Computed values

When an Au substitutional on Cu (site 2 of 3) in AgCu5 (No. 65) (sublattice concentration 1/30) is calculated with HSE06 hybrid DFT, the mean density of states in a window of roughly ±0.4 eV centred on EF is 0.235 states/eV per atom.